We ran r²SCAN+rVV10 on GeS2 in Ibam, #72 and found that its hole effective mass (harmonic mean over directions) is 1.846 m0. When In2IBr in Amm2, #38 (3/3 SL) is calculated with PBEsol, the hole effective mass (harmonic mean over directions) is 0.225 m0.